Calculated properties

Formula	Case	Functional	Remark	Stable charge with the Fermi level at the VBM of Si0.75Ge0.25 [e]	Stable charge with the Fermi level at the CBM of Si0.75Ge0.25 [e]
SiO2 on biaxially strained Si0.75Ge0.25(001) (in-plane lattice constant of Si)	Si dangling bond (backed by two Si and one Ge, a model of the Pb1 centre) near the interface, depth in Si0.75Ge0.25 = 1.0 Å, relative to interface 1	hybrid DFT (HSE06)	one site in one model; shallow levels aren't counted	0.00	-1